Computed values

At the DFT (r2SCAN) level, Y diffusion in bulk fcc Rh (remark: this method missed its lab check) shows a substitutional Y energy relative to the most stable Y site there of 0.00 eV and a ΔE(Y_Rh–V_Rh) vs. the lowest-energy Y configuration there of 1.33 eV.